Formula	Space group	Case	Theory	Remark	Result
Fe2CoAl8	C2/m	(40-1) surface	r2SCAN	on the first side of (40−1), next to Al and Co	energy of dissociatively adsorbed H<sub>2</sub> with adjacent fragments, using the r²SCAN functional -1.17 eV
La18Mn8GeSb36	C2	-	r2SCAN	-	G 31 GPa; Young's modulus E 79 GPa